strontium magnesium manganese antimonide Sr2MgMn3Sb4 (C2)
functional: r²SCAN
volume: 29 Å³/atom